With GGA-PBEsol, we obtain for trigonal Ga5AlN6 [P31m] a lowest q = 0 optical phonon frequency ν_opt (minus sign if imaginary) of 144.3 cm-1, an orientation-averaged phonon thermal conductivity at 300 K of 127.5 W m⁻¹ K⁻¹, a κ_lat ⊥ c at 300 K of 127.9 W m⁻¹ K⁻¹, a c-axis lattice thermal conductivity at 300 K of 126.7 W m⁻¹ K⁻¹ and a κl,avg (300 K, no isotope scattering) of 138.1 W m⁻¹ K⁻¹.

With r²SCAN, we obtain for ZrAuAl [P63/mmc] (+1.5% uniaxial strain along [11-20]) a lowest q = 0 optical phonon frequency ν_opt (minus sign if imaginary) of -94.39 cm-1.

With GGA-PBEsol, we obtain for orthorhombic Nb3V2Cr [Cmmm] (+3.6% biaxial strain in the (001) plane, other dimensions held) a lowest q = 0 optical phonon frequency ν_opt (minus sign if imaginary) of 112.3 cm-1.

Calculations on monoclinic Al2Se2ClBr [Cm] (on the lattice of Al2Te2ClBr) with PET-OMAD-S+D3(BJ) (machine-learned potential) yield a lowest q = 0 optical phonon frequency ν_opt (minus sign if imaginary) of 36.51 cm-1.

Calculations on cubic Ba2ZrHfO6 [Fm-3m] with GGA-PBEsol yield a lowest q = 0 optical phonon frequency ν_opt (minus sign if imaginary) of -56.15 cm-1.

Calculations on tetragonal Cs2K2Mg4SbP3 [I4mm] (on the lattice of Cs2K2Mg4SbAs3) with PET-OMat-S (machine-learned potential) yield a lowest q = 0 optical phonon frequency ν_opt (minus sign if imaginary) of 32.22 cm-1.

With GGA-PBEsol, we obtain for orthorhombic CdHgZnSe3 [Imm2] a lowest q = 0 optical phonon frequency ν_opt (minus sign if imaginary) of 26.72 cm-1.

Experiment gives Si0.75Ge0.25 (alloy, amorphous) a thermal conductivity of 0.76 W/(m K) (film, differential 3-omega). Calculations on tetragonal GeSi3 [P-4m2] (-0.75% biaxial strain in the (001) plane) with GGA-PBEsol yield a lowest q = 0 optical phonon frequency ν_opt (minus sign if imaginary) of 113.9 cm-1 and a κ_lat ⊥ c at 300 K of 75.67 W m⁻¹ K⁻¹.

With MACE-MPA-0 (machine-learned potential), we obtain for hexagonal Hf2S (dihafnium sulfide) [P6_3/mmc] (+1.5% biaxial strain in the (0001) plane) a lowest q = 0 optical phonon frequency ν_opt (minus sign if imaginary) of 63.63 cm-1.

Calculations on orthorhombic Sn2Ge5C [Cmm2] (+1.6% biaxial strain in the (100) plane, other dimensions held) with PET-OMat-S (machine-learned potential) yield a lowest q = 0 optical phonon frequency ν_opt (minus sign if imaginary) of 54.25 cm-1.

Calculations on rhombohedral CdHg2Zn2Se5 [R3m] with PET-OMAD-S (machine-learned potential) yield a lowest q = 0 optical phonon frequency ν_opt (minus sign if imaginary) of 19.28 cm-1.

Calculations on Mg2CdN2 [I4/mmm] (on the lattice of Mg2ZnN2) with GGA-PBEsol yield a lowest q = 0 optical phonon frequency ν_opt (minus sign if imaginary) of 105.2 cm-1.